Calculated properties

According to r²SCAN, LaAgZnAl2 (I-4m2) has a shear modulus of 41.7 GPa, a Young's modulus of 106 GPa, a Poisson ratio of 0.27, a density of 5.83 g/cm³, a hydrostatic bulk modulus of 78.6 GPa and a universal anisotropy index of 0.20.
According to r²SCAN, NbCoRuGa (F-43m) has a shear modulus of 81.0 GPa, a Young's modulus of 216 GPa, a Poisson ratio of 0.33, a density of 9.56 g/cm³, a hydrostatic bulk modulus of 216 GPa and a universal anisotropy index of 0.86.
According to r²SCAN, SrPt₃Ge (#63) has a shear modulus of 32.2 GPa, a Young's modulus of 89.4 GPa, a Poisson ratio of 0.39, a density of 12.8 g/cm³, a hydrostatic bulk modulus of 132 GPa and a universal anisotropy index of 1.8.
According to r²SCAN, YAgS₂ (#10) has a shear modulus of 18.5 GPa, a Young's modulus of 49.9 GPa, a Poisson ratio of 0.35, a density of 4.64 g/cm³, a hydrostatic bulk modulus of 48.1 GPa and a universal anisotropy index of 3.6.
At the r²SCAN level, Y4Zn3Sn (R-3m) shows a shear modulus of 36.9 GPa, a Young's modulus of 93.2 GPa, a Poisson ratio of 0.26, a density of 5.88 g/cm³, a hydrostatic bulk modulus of 65.5 GPa and a universal anisotropy index of 0.89.
According to r²SCAN, SrPd₂Al (#194) has a shear modulus of 26.9 GPa, a Young's modulus of 70.5 GPa, a Poisson ratio of 0.31, a density of 6.18 g/cm³, a hydrostatic bulk modulus of 58.6 GPa and a universal anisotropy index of 0.40.
According to r2SCAN+U, Pb₂VOF₆ (#15) has a shear modulus of 19.2 GPa, a Young's modulus of 51.4 GPa, a Poisson ratio of 0.34, a density of 6.72 g/cm³, a hydrostatic bulk modulus of 50.6 GPa and a universal anisotropy index of 0.47.
According to r²SCAN, TiPtSi (#216) has a shear modulus of 77.6 GPa, a Young's modulus of 203 GPa, a Poisson ratio of 0.31, a density of 8.91 g/cm³, a hydrostatic bulk modulus of 180 GPa and a universal anisotropy index of 0.50.
At the r²SCAN level, CaMg₉Al₃ (#12) shows a shear modulus of 27.1 GPa, a Young's modulus of 67.8 GPa, a Poisson ratio of 0.25, a density of 1.96 g/cm³, a hydrostatic bulk modulus of 45.0 GPa and a universal anisotropy index of 0.07.
At the r²SCAN level, Ti4CrGa3 (I4/mmm) shows a shear modulus of 43.3 GPa, a Young's modulus of 118 GPa, a Poisson ratio of 0.36, a density of 6.26 g/cm³, a hydrostatic bulk modulus of 142 GPa and a universal anisotropy index of 6.4.
According to r2SCAN+rVV10, AgAlSiTe₄ (#82) has a shear modulus of 19.1 GPa, a Young's modulus of 48.6 GPa, a Poisson ratio of 0.27, a density of 5.26 g/cm³, a hydrostatic bulk modulus of 35.0 GPa and a universal anisotropy index of 0.96.
At the r2SCAN+rVV10 level, C₁₆H₂₆Cl₂N₂O₁₆ (#2) shows a shear modulus of 7.8 GPa, a Young's modulus of 20.8 GPa, a Poisson ratio of 0.33, a density of 1.74 g/cm³, a hydrostatic bulk modulus of 19.5 GPa and a universal anisotropy index of 3.3.
According to r²SCAN, La₂Zn₃Ge (#25) has a shear modulus of 32.1 GPa, a Young's modulus of 83.0 GPa, a Poisson ratio of 0.29, a density of 6.45 g/cm³, a hydrostatic bulk modulus of 65.0 GPa and a universal anisotropy index of 0.76.
At the r²SCAN level, Ti₄Co₃Ni (#166) shows a shear modulus of 75.1 GPa, a Young's modulus of 195 GPa, a Poisson ratio of 0.30, a density of 6.62 g/cm³, a hydrostatic bulk modulus of 159 GPa and a universal anisotropy index of 0.18.
According to r²SCAN, TaAgAu (#129) has a shear modulus of 29.6 GPa, a Young's modulus of 83.4 GPa, a Poisson ratio of 0.41, a density of 15.4 g/cm³, a hydrostatic bulk modulus of 153 GPa and a universal anisotropy index of 12.
At the r²SCAN level, HfVW (#74) shows a shear modulus of 54.7 GPa, a Young's modulus of 150 GPa, a Poisson ratio of 0.37, a density of 13.4 g/cm³, a hydrostatic bulk modulus of 194 GPa and a universal anisotropy index of 0.17.